DFT results

Q: What does PBEsol give for tetragonal MgMn4Se2Te3 [I-4m2, no. 119]?
A: The atomic volume is 28.4 A^3/atom.

Task: estimate the PBEsol result for ZnSiO3 [R32] (-1.5% biaxial strain in the (0001) plane, other dimensions held).
Answer: lowest zone-center optical phonon frequency (negative if imaginary) 97.84 cm⁻¹, mean electronic dielectric constant ε_∞ 3.836, zero-frequency electronic refractive index (directional average) 1.959 and n_e − n_o -0.039
As measured, unstrained ZnSiO3 (amorphous) has a refractive index of 1.65 (at 589 nm).

Task: estimate the DSH result for orthorhombic magnesium vanadium oxide MgVO3 [Cmcm, no. 63].
Answer: largest atomic spin magnetic moment 1.073 μ_B and median photon energy hν for optical transitions 13.60 eV

Task: estimate the HSE06+D3 result for hexagonal SiHCl3 [P6_3, no. 173] (at 2 GPa).
Answer: calculated bandgap energy 7.47 eV

Q: What does LDA give for rhombohedral ordered Mg0.4Zn0.6S0.4Te0.6 [R3m, no. 160]?
A: The hole eff. mass (directional harmonic avg.) is 0.274 m_0.

Task: estimate the HSE06 result for NaBa4Ta3O12 [Im-3m] (+1.5% shear strain between [110] and [001]).
Answer: electron effective mass 0.77 m_0

Q: What does LDA give for distorted 1T-NbTe2 (+2.25% uniaxial strain along [010])?
A: The near-Fermi-level density of states (DOS, window half-width ≈ 0.2 eV) is 0.452 states/eV per atom, the E_strained − E_unstrained is 3.715 meV per atom and the stress along the uniaxial loading direction (positive for tension) is 2.148 GPa.

Q: What does PBEsol give for cubic Ag2HfSeO6 [Fm-3m, no. 225] (on the lattice of Ag2HfTeO6)?
A: The electron effective mass is 0.27 m_0.

Q: What does TPSS give for Cd2Mn2SSe3 [P1] (+1.2% uniaxial strain along [001])?
A: The electron effective mass is 0.20 m_0.

Q: What does PBEsol+DMFT give for monoclinic Tl2RuCl2Br4 [C2/m, no. 12] (-0.75% biaxial strain in the (010) plane)?
A: The largest screened d-shell local moment in the paramagnetic phase is 1.705 μ_B and the maximum instantaneous local moment of a d shell is 2.109 μ_B.

Q: What does revTPSS give for rhombohedral WTiCSi [R3m, no. 160] (remark: doubtful: it includes the strain energy of another functional's geometry)?
A: The formation energy from the elements is -0.42 eV per atom.

Task: estimate the HSE06+D3 result for orthorhombic C5BCl2MnO5 [Fdd2, no. 43] (at 3 GPa).
Answer: first-shell O bond distance (max.) 1.141 Å and volume change -17.02 %

Task: estimate the PBEsol result for Sb2O3 [Pccn] (-0.75% uniaxial strain along [001]).
Answer: E_strained − E_unstrained 0.326 meV per atom and stress along the uniaxial loading direction (positive for tension) -0.695 GPa

Q: What does LDA give for hexagonal Mn5Ni intermetallic [P-62m, no. 189]?
A: The near-Fermi-level density of states (DOS, window half-width ≈ 0.2 eV) is 1.280 states/eV per atom.

Task: estimate the r2SCAN result for tetragonal CdGeAs2 [I-42d, no. 122] (on the lattice of CdGeP2).
Answer: stiffness matrix element C33 117.8 GPa, stiffness matrix element C44 40.57 GPa, VRH Poisson's ratio 0.370, longitudinal wave speed c_L in a polycrystal 4.810 km s⁻¹, S-wave velocity of the polycrystalline material 2.186 km s⁻¹ and Debye temperature derived from elastic moduli 260.0 K
Experiment gives unstrained CdGeAs2 (I-42d) a C33 of 86.6 GPa (single crystal), a C44 of 43.2 GPa (single crystal), a Poisson's ratio of 0.32 and a longitudinal speed of sound of 3.78 km/s. Experiment gives unstrained CdGeAs2 (chalcopyrite, I-42d) a Debye temperature of 241 K (calorimetric, 0 K value, low-temperature specific heat).

Q: What does BLYP give for BaZrV2O8 [P-3m1] (remark: doubtful: it includes the strain energy of another functional's geometry)?
A: The formation energy from the elements is -3.02 eV per atom.

Q: What does HSE06 give for orthorhombic cesium lead silicide Cs2PbSi [Cmcm, no. 63]?
A: The calculated bandgap energy is 0.00 eV.

Task: estimate the MACE-MPA-0 (machine-learned potential) result for rhombohedral magnesium yttrium tantalum oxide Mg2YTaO6 [R3, no. 146].
Answer: compression modulus 139 GPa

Task: estimate the PBEsol result for tetragonal ZrFePd2 intermetallic [I4/mmm, no. 139].
Answer: stiffness matrix element C12 163.6 GPa, stiffness matrix element C13 134.7 GPa, stiffness matrix element C33 286.8 GPa, stiffness matrix element C44 92.93 GPa, largest atomic spin magnetic moment 2.502 μ_B and VRH Poisson's ratio 0.322

Task: estimate the PBEsol result for γ-MnS [P63mc] (spins up-up-down-down).
Answer: magnetic moment per atom 0.00 Bohr magnetons per atom

Task: estimate the PET-OMat-S+D3(BJ) (machine-learned potential) result for monoclinic ruthenium oxide RuO4 [C2/c, no. 15] (+1% biaxial strain in the (001) plane).
Answer: atomic volume 15.9 A^3/atom

Q: What does PBEsol give for tetragonal palladium lead phosphide Pd7PbP2 [I4/mmm, no. 139]?
A: The formation energy from the elements is -0.46 eV per atom.

Task: estimate the TM result for cubic Cu2FeAl intermetallic [Fm-3m, no. 225] (remark: not the ground state).
Answer: formation energy from the elements -0.02 eV per atom

Task: estimate the SG4 result for tetragonal calcium silver telluride CaAgTe2 [P4/mmm, no. 123].
Answer: atomic volume 27.4 A^3/atom

Q: What does HSE12 give for trigonal barium cobalt chloride BaCo2Cl6 [P-31m, no. 162]?
A: The largest atomic spin magnetic moment is 2.703 μ_B.

Task: estimate the r2SCAN result for cubic CrPb intermetallic [P2_13, no. 198] (remark: not the ground state).
Answer: formation energy from the elements 0.40 eV per atom

Task: estimate the PET-OMAD-S (machine-learned potential) result for monoclinic Ge7C3 [Cm, no. 8].
Answer: compression modulus 104 GPa

Q: What does LDA give for cubic perovskite LaFeO3?
A: The magnetic moment per atom is 0.55 Bohr magnetons per atom.
Measurements on LaFeO3 (orthorhombic perovskite, Pnma) find a saturation moment per atom of 0.0088 μB (single crystal, in a saturating field, weak ferromagnetic moment of canted antiferromagnet, bulk).

Task: estimate the TASK result for tetragonal HgCoC4N4Se4 [I-4, no. 82].
Answer: largest atomic spin magnetic moment 2.628 μ_B

Task: estimate the r2SCAN result for tetragonal Ni4Re intermetallic [I4/m, no. 87].
Answer: density 12.51 g cm⁻³, avg. NN distance r_NN 2.492 Å, a-axis length 5.621 Å, c lattice constant 3.536 Å and average of the 14 shortest interatomic distances from the Ni site 2.657 Å

Task: estimate the PET-MAD-S 1.6 (machine-learned potential) result for trigonal Mg3Pd4Sn2 intermetallic [P-3m1, no. 164] (remark: without LO-TO splitting).
Answer: highest-frequency Γ mode without LO–TO splitting 284 cm⁻¹

Task: estimate the r2SCAN result for cubic Sc3Tl intermetallic [Pm-3m, no. 221].
Answer: formation energy from the elements -0.26 eV per atom